Simulation summary

Q: What does r²SCAN give for Co$_{4}$Fe$_{3}$Ti [No. 123]?
A: The largest site-resolved magnetic moment is 3.12 μB, the magnetic polarization J is 1.85 T, the abs((N_↑ − N_↓)/(N_↑ + N_↓)) at E$_{F}$ is 10 % and the energy change from FM to the most stable non-FM ordering is 221 meV per magnetic atom.

Task: estimate the HSE06+D3 result for NiSe$_{5}$Zr [No. 11].
Answer: formation energy -0.83 eV/atom

Q: What does G0W0@HSE06 give for Mg3Ni3Fe2O9 [P31m] (start: HSE06)?
A: The HSE06+G0W0 band gap is 4.11 eV, the smallest same-spin direct gap from G0W0 on top of HSE06 is 4.12 eV, the spin splitting of the conduction band edge (HSE06+G0W0) is 1.97 eV and the VBM spin splitting (G0W0, HSE06 starting point) is 0.06 eV.

Task: estimate the r²SCAN result for N$_{3}$SiTi$_{4}$ [No. 194].
Answer: formation energy -1.62 eV/atom

Task: estimate the r2SCAN+DMFT at 600 K with a fixed double counting, paramagnetic result for Ba$_{2}$MoNbO$_{6}$ [No. 141] (double counting: fixed, bands: r2scan, kelvin: 600).
Answer: charge gap of the paramagnetic DMFT solution 0.0 eV, largest long-time local moment (z component, paramagnetic DMFT) 2.08 μB and highest DMFT-calculated instantaneous local moment along the quantization axis 2.47 μB

Q: What does r²SCAN give for Co5Ni2In11 [F222] (remark: the magnetic order is undecided)?
A: The total magnetic moment per atom is 0.35 μB per atom.

Q: What does PBEsol give for Fe$_{20}$Lu$_{2}$Ta$_{5}$V$_{3}$ [No. 119]?
A: The formation energy is -0.14 eV/atom.

Task: estimate the r²SCAN result for AlMo$_{4}$N$_{5}$ [No. 166].
Answer: V/N 9.7 Å^3/atom

Task: estimate the r²SCAN result for CsNaO$_{8}$Rb$_{2}$Ru$_{2}$ [No. 164].
Answer: formation energy -1.49 eV/atom

Task: estimate the r2SCAN+rVV10 result for CaIn$_{2}$Sb$_{2}$ [No. 166].
Answer: crystal density 5.37 g/cm^3, energy relative to competing phases -13 meV atom⁻¹, cohesive energy per atom 3.19 eV/atom and DOS at the Fermi level 0.04 per eV per atom

Q: What does r2SCAN+U give for MnNbO$_{4}$ [No. 109]?
A: The energy relative to competing phases is 33 meV atom⁻¹.

Task: estimate the r2SCAN+rVV10 result for BaMgP$_{2}$ [No. 62].
Answer: crystal density 3.59 g/cm^3, energy relative to competing phases 127 meV atom⁻¹ and cohesive energy per atom 3.75 eV/atom

Q: What does DD-RSH-CAM with spin-orbit coupling give for LiAg2AsO4 [P-42c]?
A: The computed minimum direct energy gap less the fundamental gap with the dielectric-dependent range-separated hybrid DD-RSH-CAM is 0.00 eV.

Q: What does r2SCAN+rVV10 give for As$_{4}$Hf$_{3}$La [No. 187]?
A: The total magnetic moment per atom is 0.00 μB per atom.

Task: estimate the r²SCAN result for LaN$_{4}$ScSr$_{3}$ [No. 14].
Answer: formation energy -1.04 eV/atom

Task: estimate the r2SCAN+U result for Fe$_{6}$In$_{4}$MnO$_{18}$Sn [No. 149].
Answer: energy gain of the lowest magnetic state found (collinear or noncollinear) over the trial's own order 9.5 meV per magnetic atom, energy gain of noncollinear order at fixed geometry 11.5 meV per magnetic atom, angle between the nearest non-collinear spins 117 degrees, stabilisation energy of non-collinear magnetic order with respect to the lowest-energy collinear order 9.5 meV per magnetic atom, noncoplanar stabilization energy relative to the most stable coplanar or collinear spin configuration 0.0 meV per magnetic atom and energy of the FM state above the lowest magnetic order (collinear or noncollinear) 190 meV per magnetic atom

Q: What does r²SCAN give for B$_{3}$NiTi$_{2}$ [No. 166]?
A: The total magnetic moment per atom is 0.00 μB per atom.

Task: estimate the r²SCAN result for HfLaNbO$_{5}$ [No. 4].
Answer: formation energy -3.45 eV/atom

Q: What does r2SCAN+rVV10 give for BiSb$_{2}$Se$_{5}$ [No. 58]?
A: The formation energy is -0.31 eV/atom.

Task: estimate the r2SCAN+rVV10 result for MgNPS$_{2}$ [No. 110].
Answer: formation energy -0.94 eV/atom

Q: What does HSE06 give for Ba2V3(PF6)F18 [P1]?
A: The formation energy is -3.09 eV/atom.

Task: estimate the r²SCAN result for Cr2Si [Cmcm].
Answer: largest site-resolved magnetic moment 2.71 μB, magnetic polarization J 0.00 T and abs((N_↑ − N_↓)/(N_↑ + N_↓)) at E$_{F}$ 0.00 %

Task: estimate the r2SCAN+DMFT at 600 K result for CuLiMg$_{5}$NiO$_{8}$ [No. 71] (double counting: following, bands: r2scan, kelvin: 600).
Answer: DMFT magnetic-ion character of the band-edge states (lesser of the two edge values, 0 if there is no gap or a broad band defines it) 32 %

Q: What does r²SCAN give for C$_{2}$TiU$_{2}$ [No. 6]?
A: The formation energy is -0.47 eV/atom.